Calculated properties

Compound	Space group	System	Theory	Remark	Result	expt.
bcc Fe(111) slab	Im3̄m, cubic	6.4 Å thick film	optB88-vdW	-	net moment 2.37 μB/atom	-
In2Te2S	Cm	Si substituting for In (next to 1 S and 3 Te), 1 in 12	DFT (PBE)	-	density of states within about 0.4 eV of the Fermi level 0.169 states/eV per atom	-
FeCo2Ni3	C2/m	-	DFT (PBEsol)	-	volume 10.5 Å³/atom	-
CoNiCu(010) slab	Imm2, orthorhombic	8.8 Å thick film	r2SCAN meta-GGA	-	work function 4.59 eV	-
orthorhombic OsB₂(100) slab	Pmmn, orthorhombic	5.8 Å thick film	r2SCAN meta-GGA	-	work function 5.13 eV	-
HfZrCN(112̄0) slab	R3m, rhombohedral	8.1 Å thick film	SevenNet-l3i5 (machine-learned potential)	-	surface energy 2.71 J/m2	-
NbW₃Te₈	Pm, monoclinic	neutral vacant tellurium site (site 8 of 8), cell size N_atoms = 24	rev-vdW-DF2	-	density of states within about 0.4 eV of the Fermi level 0.402 states/eV per atom	-
BaPtP	P213	-	DFT (PBE)	-	density of states within about 0.4 eV of the Fermi level 0.408 states/eV per atom	-
Sn2Si3C4Ge	P3m1	-	DFT (PBE)	-	volume 14.8 Å³/atom	-
ordered Hf₀.₂₅Zr₀.₇₅O₂	P1, triclinic	-	MACE-MPA-0+D3(BJ) (machine-learned potential)	-	bulk modulus 210 GPa	-
Heusler Ni₂MnSn(110) slab	Fm3̄m, cubic	4.2 Å thick film	DFT-LDA	-	density of states within about 0.2 eV of the Fermi level 0.777 states/eV per atom; spin polarisation near the Fermi level -14.75 %; largest spin moment on one atom 4.044 μB	-
Sn₂SeSO₈	-	two-dimensional crystal	PBE0@PBE	doubtful	ionization energy 9.00 eV	-
Al₃As₂Sb	P3m1, trigonal	neutral vacant aluminum site (site 3 of 6), 36-atom supercell, elemental reference states	DFT-LDA	doubtful: it includes the strain energy of another functional's geometry	defect formation energy 3.91 eV	-
Ba₂ZrPbO₆	Fm3̄m, cubic	-	DFT (PBEsol)	-	calculated widest gap near the Fermi level 2.254 eV; calculated gap between filled and empty levels 2.254 eV	-
ordered Sc₀.₇₅In₀.₂₅N(100) slab	I4/mmm, tetragonal	9.0 Å thick film	r2SCAN meta-GGA	-	surface energy 1.21 J/m2	-
MgZnO2	R-3m	(11-20) surface, 6.0 Å film	DFT (PBE)	-	electron affinity 3.87 eV	-
Hf₂ZrS₆	R3̄, rhombohedral	two-dimensional crystal, 1 ML	optB88-vdW	-	ionization energy 6.81 eV	-
HfO2	P42/nmc	Ta substituting for Hf, 1 in 8	DFT (PBE)	-	net spin moment of the cell 0.999 μB; largest spin moment on one atom 0.688 μB	-
wurtzite MgSe	P6₃mc, hexagonal	-	DFT (PBEsol)	-	volume 26.1 Å³/atom	-
W₄CrMoN₆	P1, triclinic	-	DFT (PBE)	-	mean distance from Cr to its 6 nearest neighbours 2.206 Å	-
Na₄CrSO₈	Amm2, orthorhombic	-	LDA+U	doubtful	mean electron mass 3.62 m_e	-
L10 NiFe(110) slab	P4/mmm, tetragonal	10.7 Å thick film	DFT (PBE)	-	mean distance to the nearest neighbour 2.489 Å; distance between the film's outermost nuclei 8.861 Å; shortest distance between two atoms 2.468 Å	-
Mg6Sb3As	R-3m	-	r2SCAN meta-GGA	-	energy of formation -0.44 eV/atom	-
LaFe₂Ir₂As₁₂	C2/m, monoclinic	-	DFT (PBE)	-	density 8.269 g/cm³; mean distance to the nearest neighbour 2.437 Å; lattice constant a 12.03 Å; lattice constant b 8.500 Å; lattice constant c 8.513 Å; β of the conventional cell 134.9 °	-
CoCu(101̄0) slab	P3̄m1, trigonal	6.4 Å thick film	DFT (PBEsol)	-	mean distance to the nearest neighbour 2.410 Å; distance between the film's outermost nuclei 4.875 Å; shortest distance between two atoms 2.350 Å	-
NbSeS	P-1	-	vdW-DF-C09	doubtful	density of states within about 0.4 eV of the Fermi level 0.687 states/eV per atom	-
ordered WS₀.₅Se₁.₅	C2/m, monoclinic	two-dimensional crystal, 1 ML	GLLB-SC	-	calculated smallest direct gap 2.299 eV	-
alpha-SnO	P4/nmm	sheet, 1 layer	DFT-LDA	-	calculated smallest direct gap 3.192 eV	bulk SnO (P4/nmm): smallest direct gap 2.27 eV
Al2CTe	R3m	-	r²SCAN+D3(BJ)	-	calculated smallest direct gap 0.781 eV	-
Ni₂InSb(100) slab	Pmn2₁, orthorhombic	3.8 Å thick film	DFT-LDA	doubtful: it includes the strain energy of another functional's geometry	surface energy 1.21 J/m2	-
YCoC₂(010) slab	Amm2, orthorhombic	11.3 Å thick film	DFT (PBE)	-	surface energy 2.30 J/m2	-
GaSb(110) slab	-	10.8 Å thick film	HSE06 hybrid DFT	-	electron affinity 3.80 eV	electron affinity 4.06 eV (single crystal, (110) face, photoelectric threshold minus gap)